Calculated properties

Within PBEsol on HSE06 geometries, the yttrium-fluorine pair (Y$_{Ge}$–F$_{O}$) in α-quartz germania (P3$_{1}$21, #152) (charge +1, spin 1/2, about C1 symmetry, nucleus: Ge with 4 O at 1.73 to 1.74 Å, 3.6 Å from the atom with the most spin) (remark: the isotropic part lacks core polarization) is found to have an isotropic ⁷³Ge hyperfine coupling a of 1.08 MHz and an axial ⁷³Ge hyperfine coupling b (A∥ = a + 2b) of -0.07 MHz.
Platinum on a lattice site in diamond-cubic germanium (at the measured lattice, charge -1, spin 1/2, about Cs symmetry, nucleus: Ge with 4 Ge at 2.44 to 2.46 Å, 3.87 Å from the atom with the most spin, mean of 2 alike) was studied in HSE06 hybrid DFT (remark: sensitive to the k-mesh; rough, as it's sensitive to the k-mesh; the isotropic part lacks core polarization), where its isotropic ⁷³Ge hyperfine coupling a equals -13.1 MHz and its axial ⁷³Ge hyperfine coupling b (A∥ = a + 2b) equals -1.12 MHz.